According to LDA, Ni1 Pt1 Te2 (R3m) has a N(E) within ~0.2 eV of E$_F$ of 0.508 states/eV per atom and a mean magnitude of the group velocity on the Fermi surface of 6.949 10⁵ m/s.
At the PBE level, ordered Ta$_{0.75}$Nb$_{0.25}$C (R$\bar{3}$m) ((0001) in-plane biaxial strain of +1.5%) shows a N(E) within ~0.2 eV of E$_F$ of 0.341 states/eV per atom.
According to PBEsol, Co2 Ni1 Si4 Ti2 (P3m1) ((11$\bar{2}$0) in-plane biaxial strain of +0.75%) has a N(E) within ~0.2 eV of E$_F$ of 0.511 states/eV per atom, an E(ε) − E(0) of 1.004 meV/atom and an average in-plane normal stress (+ tensile, − compressive) of 1.788 GPa.
According to rev-vdW-DF2, Cu1 O4 Sn3 (P4mm) (+3% (001) biaxial strain, out-of-plane dimension fixed) has a N(E) within ~0.2 eV of E$_F$ of 0.253 states/eV per atom, an E(ε) − E(0) of 17.32 meV/atom and an average in-plane normal stress (+ tensile, − compressive) of 5.427 GPa.
According to PBEsol, Pb1 Si3 (P3m1) has a N(E) within ~0.2 eV of E$_F$ of 0.191 states/eV per atom and a mean magnitude of the group velocity on the Fermi surface of 3.908 10⁵ m/s.
At the LDA level, CoNiGe2 (Pmc21) (on the lattice of PdNiGe2) shows a N(E) within ~0.2 eV of E$_F$ of 0.444 states/eV per atom.
At the r2SCAN+rVV10 level, C1 Sn1 (P3m1) shows a N(E) within ~0.2 eV of E$_F$ of 0.221 states/eV per atom.
At the PBE level, B2 Fe1 Ni1 (Amm2) ((001) in-plane biaxial strain of -1.5%) shows a N(E) within ~0.2 eV of E$_F$ of 0.337 states/eV per atom, a mean magnitude of the group velocity on the Fermi surface of 3.851 10⁵ m/s, a spin polarisation in the vicinity of the Fermi level of 10.41 %, a largest local spin magnetic moment μ$_{spin}$ of 1.344 μB, an E(ε) − E(0) of 5.478 meV/atom and an average in-plane normal stress (+ tensile, − compressive) of -7.351 GPa.
At the r2SCAN level, TiCoAl2 (Fm-3m) shows a N(E) within ~0.2 eV of E$_F$ of 0.784 states/eV per atom, a mean magnitude of the group velocity on the Fermi surface of 2.686 10⁵ m/s, a spin polarisation in the vicinity of the Fermi level of 53.95 % and a largest local spin magnetic moment μ$_{spin}$ of 0.826 μB.
At the PBEsol level, Pd1 Pt1 Si2 (Pmn2$_1$) (under +2.25% shear between [001] and [100]) shows a N(E) within ~0.2 eV of E$_F$ of 0.233 states/eV per atom, an E(ε) − E(0) of 2.124 meV/atom and a τ$_{shear}$ of 2.045 GPa.
At the PBE level, a 2D sheet of S4 Ti1 V1 (lattice fixed to that of HfVS$_4$) shows a N(E) within ~0.2 eV of E$_F$ of 0.523 states/eV per atom, a spin polarisation in the vicinity of the Fermi level of 94.14 % and a largest local spin magnetic moment μ$_{spin}$ of 1.032 μB.
At the PBE level, D019 Fe$_3$Sn (spin polarization neglected) shows a N(E) within ~0.2 eV of E$_F$ of 3.093 states/eV per atom and an energy relative to the ferromagnetically initialized state of 464.3 meV per Fe atom.
At the PBEsol level, Ir1 Nb3 (Pm$\bar{3}$n) ((001) in-plane biaxial strain of -1.2%) (remark: doubtful: the k-mesh, or the interpolation on it, may be too coarse) shows a N(E) within ~0.2 eV of E$_F$ of 0.658 states/eV per atom.
According to rSCAN, Ag1 Ge1 Mg2 (F$\bar{4}$3m) has a N(E) within ~0.2 eV of E$_F$ of 0.451 states/eV per atom and a mean magnitude of the group velocity on the Fermi surface of 8.671 10⁵ m/s.
According to PBEsol, Pd3 Ti1 (Pm$\bar{3}$m) (lattice fixed to that of TiRh$_3$) (remark: doubtful) has a N(E) within ~0.2 eV of E$_F$ of 0.297 states/eV per atom.
According to PBEsol, B2 V1 (P6/mmm) (lattice fixed to that of NbB$_2$) has a N(E) within ~0.2 eV of E$_F$ of 0.584 states/eV per atom and a mean magnitude of the group velocity on the Fermi surface of 3.809 10⁵ m/s.
According to optB86b-vdW, Co3 Fe1 (Pmm2) ((010) in-plane biaxial strain of -3%) has a N(E) within ~0.2 eV of E$_F$ of 1.212 states/eV per atom, a mean magnitude of the group velocity on the Fermi surface of 2.202 10⁵ m/s, a spin polarisation in the vicinity of the Fermi level of -49.26 % and a largest local spin magnetic moment μ$_{spin}$ of 2.305 μB.
At the PBE level, a 2D sheet of Ga2 Mn1 S4 (biaxially strained in plane by +2.25%) shows a N(E) within ~0.2 eV of E$_F$ of 0.271 states/eV per atom, a spin polarisation in the vicinity of the Fermi level of 18.02 %, a largest local spin magnetic moment μ$_{spin}$ of 3.923 μB, an E(ε) − E(0) of 6.263 meV/atom and a mean normal membrane stress (tension positive) of 2.772 N/m.
According to r2SCAN+rVV10, Cu1 Ni2 (I4/mmm) has a N(E) within ~0.2 eV of E$_F$ of 1.060 states/eV per atom, a mean magnitude of the group velocity on the Fermi surface of 2.827 10⁵ m/s, a spin polarisation in the vicinity of the Fermi level of -71.87 % and a largest local spin magnetic moment μ$_{spin}$ of 0.721 μB.
At the r2SCAN level, Nb1 S2 Te2 W1 (P3m1) (uniaxial [1$\bar{1}$00] strain of -1%) shows a N(E) within ~0.2 eV of E$_F$ of 0.612 states/eV per atom.
According to RPBE, LiZrNbCo (Pmm2) has a N(E) within ~0.2 eV of E$_F$ of 0.977 states/eV per atom.
According to PBE, ordered Ni$_2$Ge$_{0.5}$Si$_{0.5}$ (P$\bar{6}$m2) (at 5 GPa) has a N(E) within ~0.2 eV of E$_F$ of 0.562 states/eV per atom.
According to PBEsol, Ti2ScBiO6 (R3) has a N(E) within ~0.2 eV of E$_F$ of 0.482 states/eV per atom.
At the AM05 level, C15 CaPt$_2$ shows a N(E) within ~0.2 eV of E$_F$ of 0.705 states/eV per atom.